First-principles data

Br2 on unpassivated, bare Mo(110), coverage 0.89 per nm², reacted: split into 2 × Br (on Mo), 1 Br-Br bond opened
functional: r²SCAN+rVV10
net Bader charge on the adsorbate's original atoms: -1.11 e
work function change on adsorption: -0.21 eV